First-principles data

Formula & Space group & Case & Functional & Result \\
\hline
Bi1 O6 Pd1 Sb1 & P-31c & at 600 K & DFT-r2SCAN & lattice thermal conductivity 3.6 W/m-K; monoisotopic lattice thermal conductivity 3.6 W/m-K; lattice thermal conductivity κ$_{L}$ for 100 nm grains 3.0 W/m-K; thermal diffusivity of the lattice 1.2 mm²/s; C$_{V}$ 2.91 MJ/(m³ K); heat-capacity-weighted anharmonic linewidth (% of frequency) 2.3 \\
K2BaMo2O8 & R-3m & - & DFT-r2SCAN & volume 17.1 Å3/atom \\